Computed values

* chalcopyrite MgSiAs2 (I-42d): Boltzmann equation in r²SCAN share of the lattice thermal conductivity that is tunnelling between modes at 300 K by the Boltzmann equation in r2SCAN 1.00 %, ratio of the best direction's lattice thermal conductivity to the worst's at 300 K by the Boltzmann equation in r2SCAN 1.01, lattice thermal conductivity in its worst direction at 300 K by the Boltzmann equation in r2SCAN 21.06 W/(m K), mean width of the phonons, as a share of their frequency, at 300 K by the Boltzmann equation in r2SCAN 0.50 %, mean lattice thermal conductivity in r2SCAN at 300 K 21.2 W/(m K)
* Hf2AlN MAX phase: r²SCAN+rVV10 shear modulus 123 GPa, Young's modulus 297 GPa
* moganite (SiO2): r²SCAN, Reuss's bound at 300 K Reuss bulk modulus at 300 K by r2SCAN 23.3 GPa; vs expt.: SiO2 (amorphous, fused silica): bulk modulus = 37 GPa (approximate value)
* K2Zn3GeP4 (C222, no. 21): r²SCAN+rVV10 formation energy -0.39 eV/atom
* γ-BaAlF5: r²SCAN electronic permittivity by r2SCAN 2.23
* CsHg3Bi (Cmcm): r²SCAN+rVV10 density 9.57 g/cm³, energy above competing phases 9 meV/atom, cohesive energy 1.36 eV/atom, states at Fermi level 0.34 per eV per atom
* V3Ga2N (P4132), (221) surface: r²SCAN surface energy 1.92 J/m2
* CsCrV2O7 (P2/c): r²SCAN+U calculated least direct gap 1.89 eV
* MgPd6Tl (Fm-3m): r²SCAN ratio of the second-greatest to the greatest of the three principal plasma energies 1, share of sunlight that a flat surface absorbs 35 %, transmittance of daylight through a film 10 nm thick 22 %, plasmonic quality −ε1/ε2 at 633 nm 0.27, reflectance at 633 nm 62 %, contrast of the reflectance between polarisations at 633 nm 0 points
* CsCdIn3(114) (I4mm, no. 107): r²SCAN+rVV10 surface energy 0.55 J/m2
* Zr2CuSb3 (P-4m2, no. 115): GGA-PBEsol shear modulus 51 GPa, Young's modulus 130 GPa
* CdIn4As4Se (R3m, no. 160): HSE06+D3 net magnetic moment 0.00 μB/atom
* Sc2GaTe (Cmcm, no. 63): r²SCAN volume 22.6 Å³/atom
* Tl3NbSe4 (I-43m, no. 217): Boltzmann equation in r²SCAN+rVV10 mean width of the phonons, as a share of their frequency, at 300 K by the Boltzmann equation in r2SCAN 12.90 %
* Hf7ZrO16 (P1, no. 1): r²SCAN lattice thermal conductivity along a at 300 K by the Boltzmann equation in r2SCAN 9.38 W/(m K), lattice thermal conductivity along b at 300 K by the Boltzmann equation in r2SCAN 9.23 W/(m K), lattice thermal conductivity along c at 300 K by the Boltzmann equation in r2SCAN 8.26 W/(m K), free path beyond which half of the heat is carried at 300 K by the Boltzmann equation in r2SCAN 61.9 nm, mean lattice thermal conductivity with one isotope of each element at 300 K by the Boltzmann equation in r2SCAN 9.15 W/(m K), share of the heat-carrying phonons' scattering that is by four-phonon collisions at 300 K by the Boltzmann equation in r2SCAN 2.6 %
* BaCaGa4O8 (Imm2, no. 44), temperature: 300, carriers: electrons, doping: 19: r²SCAN longitudinal modulus, as AMSET was given it 151 GPa
* CdZn3S4 (P-43m, no. 215): r²SCAN Debye mean of the sound speeds 2.87 km/s, highest sound speed in any direction 5.42 km/s, lowest sound speed in any direction 2.01 km/s, acoustic impedance of a polycrystal 22.0 MRayl, least lattice thermal conductivity at 300 K by Cahill's model 0.69 W/(m K)
* Mn6Zn2CN (P4/mmm, no. 123): r²SCAN volume 12.5 Å³/atom
* thortveitite-type In2Si2O7: r²SCAN lattice thermal conductivity along a at 300 K by the Boltzmann equation in r2SCAN 8.98 W/(m K), lattice thermal conductivity along b at 300 K by the Boltzmann equation in r2SCAN 7.90 W/(m K), lattice thermal conductivity along c at 300 K by the Boltzmann equation in r2SCAN 10.51 W/(m K), free path beyond which half of the heat is carried at 300 K by the Boltzmann equation in r2SCAN 57.3 nm, mean lattice thermal conductivity with one isotope of each element at 300 K by the Boltzmann equation in r2SCAN 9.23 W/(m K), share of the heat-carrying phonons' scattering that is by four-phonon collisions at 300 K by the Boltzmann equation in r2SCAN 12.2 %
* Na4Sn2Bi5 (P2/m, no. 10): r²SCAN+rVV10 density 7.26 g/cm³, energy above competing phases 42 meV/atom, cohesive energy 2.44 eV/atom, states at Fermi level 0.36 per eV per atom
* Y3As2Te (C2/m): phonons alone in r²SCAN, at 300 K mean free path of electrons at 300 K in r2SCAN 11.4 nm
* ZnBeSi2N4 (I-4): r²SCAN lattice thermal conductivity along a at 300 K by the Boltzmann equation in r2SCAN 48.90 W/(m K), lattice thermal conductivity along b at 300 K by the Boltzmann equation in r2SCAN 48.90 W/(m K), lattice thermal conductivity along c at 300 K by the Boltzmann equation in r2SCAN 61.41 W/(m K), free path beyond which half of the heat is carried at 300 K by the Boltzmann equation in r2SCAN 232.1 nm, mean lattice thermal conductivity with one isotope of each element at 300 K by the Boltzmann equation in r2SCAN 58.37 W/(m K), share of the heat-carrying phonons' scattering that is by four-phonon collisions at 300 K by the Boltzmann equation in r2SCAN 2.1 %
* YTa3O9 (P21/m, no. 11): MS2 density 8.52 g/cm³
* BaFeF4 (Cmc21, no. 36): r²SCAN+U formation energy -3.38 eV/atom